Computed values

| formula | symmetry | system | theory | remark | result |
|---|---|---|---|---|---|
| orthorhombic Ga3V5 | Fmmm, #69 | neutral missing gallium atom (10-fold site), 32-atom cell | r²SCAN+SOC | - | density of states N(E) averaged over approximately EF ± 0.4 eV 0.683 states/eV per atom |
| L12 Al3Ti | Pm-3m, #221 | germanium incorporated on the aluminum sublattice, 1 in 24 | r2SCAN | - | density of states N(E) averaged over approximately EF ± 0.4 eV 0.528 states/eV per atom |
| orthorhombic AlCNb3 | Cmcm, #63 | neutral aluminum antisite on the niobium site (15-fold site), 30-atom cell | HSE06 | - | density of states N(E) averaged over approximately EF ± 0.4 eV 0.355 states/eV per atom |
| tetragonal Mg2ScZn | I4/mmm, #139 | lanthanum incorporated on the scandium sublattice, 1 in 10 | r2SCAN | - | density of states N(E) averaged over approximately EF ± 0.4 eV 0.490 states/eV per atom |
| Cr4ZnC2P | P-6m2 | In substituting for Zn, 1 in 4 | r2SCAN | doubtful | density of states N(E) averaged over approximately EF ± 0.4 eV 0.639 states/eV per atom; spin polarisation in the vicinity of the Fermi level 33.83 %; total spin magnetic moment of the cell 13.42 μB; maximum atom-resolved spin moment 2.082 μB |
| V3Mo5N8 | P-6m2 | Ti substituting for V (site 1 of 2), 16.7% Ti | v2-sregTM | doubtful: the cells may be in different spin or electronic states, so their differences needn't come from the stated change | density of states N(E) averaged over approximately EF ± 0.4 eV 0.447 states/eV per atom |
| monoclinic NbS6Sn2 | C2/m, #12 | - | rVV10 | - | density of states N(E) averaged over approximately EF ± 0.4 eV 0.313 states/eV per atom |
| Fe6B2Si | Immm | - | r2SCAN | - | density of states N(E) averaged over approximately EF ± 0.4 eV 0.640 states/eV per atom; spin polarisation in the vicinity of the Fermi level -38.35 %; maximum atom-resolved spin moment 2.295 μB |
| orthorhombic Pt3Ti5 | Cmmm, #65 | - | LDA | - | density of states N(E) averaged over approximately EF ± 0.4 eV 1.327 states/eV per atom |
| La2PdZn4Ga3 | P-4m2 | neutral Zn interstitial, 30-atom cell | r2SCAN | - | density of states N(E) averaged over approximately EF ± 0.4 eV 0.392 states/eV per atom |
| tetragonal In3Mg12Pt | P4/mmm, #123 | - | r2SCAN | - | density of states N(E) averaged over approximately EF ± 0.4 eV 0.390 states/eV per atom |
| hexagonal GaNNb2 | P63/mmc, #194 | neutral boron at an interstitial site, 32-atom cell | r2SCAN | doubtful: it relaxed to a cell whose proportions differ from the given one's by over 8% | density of states N(E) averaged over approximately EF ± 0.4 eV 0.440 states/eV per atom |
| LiRaAgAs2 | I-4m2 | - | r²SCAN+SOC | - | density of states N(E) averaged over approximately EF ± 0.4 eV 0.175 states/eV per atom |
| monoclinic As2BiSb | Pm, #6 | - | r2SCAN | - | density of states N(E) averaged over approximately EF ± 0.4 eV 0.124 states/eV per atom |
| BaCu2Si | C2/m | - | MS1 | - | density of states N(E) averaged over approximately EF ± 0.4 eV 0.391 states/eV per atom |
| rhombohedral Al4AsN2P | R3m, #160 | neutral arsenic antisite on the aluminum site (site 4 of 4), 32-atom cell | r2SCAN | - | density of states N(E) averaged over approximately EF ± 0.4 eV 0.102 states/eV per atom |
| BaPt2As2 | I4/mmm | - | r2SCAN | - | density of states N(E) averaged over approximately EF ± 0.4 eV 0.407 states/eV per atom |
| tetragonal Pt4TaZn3 | P4/mmm, #123 | neutral missing platinum atom (next to 4 Pt, 4 Ta and 4 Zn), 32-atom cell | HSE06 | - | density of states N(E) averaged over approximately EF ± 0.4 eV 0.287 states/eV per atom |
| orthorhombic GaNi4Zn3 | Pmma, #51 | neutral missing gallium atom, 32-atom cell | PBEsol | - | density of states N(E) averaged over approximately EF ± 0.4 eV 0.467 states/eV per atom |
| Nb2CoSi2 | Immm | - | PBEsol | doubtful: it relaxed to a cell whose proportions differ from the given one's by over 8% | density of states N(E) averaged over approximately EF ± 0.4 eV 0.616 states/eV per atom; G_VRH 136.7 GPa; Hill-averaged Young's modulus 340.2 GPa; polycrystalline Poisson's ratio ν (Hill average) 0.244; longitudinal sound velocity vl (polycrystalline) 7.488 km/s; transverse acoustic velocity vT in polycrystalline form 4.354 km/s |
| cubic Ca6O8Ta | Fm-3m, #225 | antimony incorporated on the calcium sublattice, 8.33% Sb | PBEsol | - | density of states N(E) averaged over approximately EF ± 0.4 eV 0.073 states/eV per atom |
| trigonal Cu2Eu3P4Zn2 | P-3m1, #164 | antimony incorporated on the phosphorus sublattice (4-fold site), 1 in 12 | BEEF-vdW | - | density of states N(E) averaged over approximately EF ± 0.4 eV 1.497 states/eV per atom; spin polarisation in the vicinity of the Fermi level 97.49 %; total spin magnetic moment of the cell 63 μB; maximum atom-resolved spin moment 6.592 μB |
| L12 Ni3Fe | Pm-3m | Rh substituting for Ni, 1 in 24 | MS1 | - | density of states N(E) averaged over approximately EF ± 0.4 eV 0.613 states/eV per atom; spin polarisation in the vicinity of the Fermi level -56.97 %; maximum atom-resolved spin moment 3.111 μB |
| tetragonal Cu5Rh4 | I4/mmm, #139 | neutral missing copper atom (next to 4 Cu and 8 Rh), 27-atom cell | HSE03 | - | density of states N(E) averaged over approximately EF ± 0.4 eV 0.789 states/eV per atom |
| tetragonal AgCa2Ga3Ge4 | P-4m2, #115 | copper incorporated on the silver sublattice, 16.7% Cu | HSE06 | doubtful: the cells may differ in a second way, such as a distortion that only some of them made, so their differences needn't come from the stated change | density of states N(E) averaged over approximately EF ± 0.4 eV 0.207 states/eV per atom |
| orthorhombic CoCuNb | Amm2, #38 | iridium incorporated on the cobalt sublattice (6-fold site), 1 in 12 | PBEsol | - | density of states N(E) averaged over approximately EF ± 0.4 eV 1.233 states/eV per atom; spin polarisation in the vicinity of the Fermi level -3.04 %; total spin magnetic moment of the cell 5.213 μB; maximum atom-resolved spin moment 0.734 μB |
| trigonal CuPt2 | P3m1, #156 | silver incorporated on the platinum sublattice (site 1 of 4), 1 in 24 | r²SCAN+D3(BJ)-ATM | - | density of states N(E) averaged over approximately EF ± 0.4 eV 0.741 states/eV per atom |
| trigonal IrLaSr | P3m1, #156 | yttrium incorporated on the lanthanum sublattice, 1 in 9 | rVV10 | - | density of states N(E) averaged over approximately EF ± 0.4 eV 0.511 states/eV per atom |
| hexagonal Ga6LaPt4 | P-6m2, #187 | - | HISS | - | density of states N(E) averaged over approximately EF ± 0.4 eV 0.294 states/eV per atom |
| orthorhombic CGe2Si2 | Imm2, #44 | boron incorporated on the silicon sublattice (site 1 of 4), 1 in 20 | r²SCAN+SOC | - | density of states N(E) averaged over approximately EF ± 0.4 eV 0.091 states/eV per atom |
| tetragonal Ag2Cu3 | P42/m, #84 | manganese incorporated on the copper sublattice (next to 6 Ag and 6 Cu), 1 in 18 | r2SCAN | - | density of states N(E) averaged over approximately EF ± 0.4 eV 0.288 states/eV per atom; spin polarisation in the vicinity of the Fermi level -4.77 %; total spin magnetic moment of the cell 4.337 μB; maximum atom-resolved spin moment 4.254 μB |
| monoclinic Mo2Nb2S7Se | Pm, #6 | neutral missing sulfur atom (site 6 of 7), 24-atom cell | HISS | - | density of states N(E) averaged over approximately EF ± 0.4 eV 0.266 states/eV per atom |